Q: What does TASK give for an O vacancy with 2 N in place of 2 O beside it near the interface of amorphous HfO2 on amorphous SiO2 (0.3 Å into the amorphous HfO2 from interface 1) (remark: one site in one model; a metastable level in HSE06; involves a charge at which two N have bonded as N2 or its anion; includes a wider rearrangement of the stack; its depth differs with its charge; the same calculation in HSE06 missed its lab check)?
A: The (+2/+1) charge transition level above the a-HfO2 VBM is 1.82 eV.